First-principles data

Crystal & Symmetry & Method & Formation energy from the elements [eV/atom] \\
\hline
ordered Sc$_{0.625}$Al$_{0.375}$N & Pmmm & SevenNet-l3i5 (machine-learned potential) & -1.61 \\